PBEsol gives Pt5PdNi6 (Immm) a net spin moment of 0.51 μB per atom. LDA gives a CoAlGe(100) slab (P4/nmm) (5.8 Å thin film) a net spin moment of 0.08 μB per atom. HSE06 predicts that a Ru2RhCo3(11-20) slab (P3m1) (3.9 Å thin film) has a net spin moment of 1.40 μB per atom. HISS predicts that LaGdCd6 (P-6m2) has a net spin moment of 0.93 μB per atom. r2SCAN+rVV10 gives Pb2TaRuO6 (R-3) a net spin moment of 0.10 μB per atom. HSE06 predicts that FeNbGe2 (P4/nmm) has a net spin moment of 0.76 μB per atom. r2SCAN gives the (001) surface of FeTeO3F (P21/c) (12.3 Å film) (remark: not the ground state) a net spin moment of 0.83 μB per atom. PBEsol predicts that V5Mn6Ge (Cmmm) has a net spin moment of 0.06 μB per atom. PBEsol gives a film, in (100) orientation, of LaCoNiAs2 (approx. thickness 8 Å, Pr instead of the outermost La) a net spin moment of 0.31 μB per atom. TM gives a U2Ir2In(100) slab (P4/mbm) (3.8 Å thin film) a net spin moment of 0.89 μB per atom. HSEsol gives the (10-10) surface of CdCo2F6 (P-31m) (17.9 Å film) a net spin moment of 0.67 μB per atom. r2SCAN gives Cu4CoSi2S7 (C2) (remark: not the ground state) a net spin moment of 0.21 μB per atom.